Simulation summary

formula; symmetry; system; method; result
Ni2CuTe6; C2/m; -; HSE03; density of states N(E) averaged over approximately E_F ± 0.2 eV 0.481 states/eV per atom
Ce1 Cu1 Pb1; #194; -; LDA+U; "density of states N(E) averaged over approximately E_F ± 0.2 eV 3.471 states/eV per atom; spin polarization near E_F 83.01 %; highest spin magnetic moment among all atomic sites 0.761 Bohr magnetons"
Ir1 Ni2 Si4 V2; #156; +1% [0001] uniaxial strain; GGA-PBEsol; "density of states N(E) averaged over approximately E_F ± 0.2 eV 0.549 states/eV per atom; spin polarization near E_F 36.18 %; highest spin magnetic moment among all atomic sites 0.610 Bohr magnetons; E_strain 0.832 meV atom⁻¹; uniaxial stress σ (positive in tension) 1.987 GPa"
Re1 S1 Se5 W2; #8; biaxial ε_∥ = +1.5%, (001) plane; r2SCAN+rVV10; density of states N(E) averaged over approximately E_F ± 0.2 eV 0.483 states/eV per atom
Ga2 In2 Sb1 Te3; #44; lattice fixed to that of Al2In2SbTe3; HSE; density of states N(E) averaged over approximately E_F ± 0.2 eV 0.276 states/eV per atom
RaCr2Bi2; I4/mmm; at 1 GPa; r²SCAN; "density of states N(E) averaged over approximately E_F ± 0.2 eV 0.482 states/eV per atom; highest spin magnetic moment among all atomic sites 3.969 Bohr magnetons"
Br2 Mo1 O1; #12; -; DFT-LDA; density of states N(E) averaged over approximately E_F ± 0.2 eV 0.377 states/eV per atom
Ca1 Ni4 Sb2; #166; -; GGA-PBEsol; density of states N(E) averaged over approximately E_F ± 0.2 eV 0.600 states/eV per atom